Computed values

a free-standing (100) film of 6 cation layers cut from polar orthorhombic (Pca21) Hf0.5Zr0.5O2, polar axis c, Hf and Zr in alternate planes, 1×2 cell, bare, doped with 2 Nd for Hf and 1 O vacancy per 51 Å² cell, dopants in the second cation layer at the face with the lower vacuum level before doping | LDA on r2SCAN+rVV10 geometries (remark: the same calculation in r2SCAN+rVV10 missed its lab check; the doped film is only metastable; the doped film is only metastable with the dopants in the middle) | segregation energy from the film's middle (negative if favorable) -0.002 eV per Nd
H-transfer step from adsorbed SiHCl3 to the Cu(111) surface, SiHCl3* → SiCl3* + H* | r2SCAN+rVV10//rev-vdW-DF2 (remark: not checked against measurements) | reaction energy (each species adsorbed separately) -0.78 eV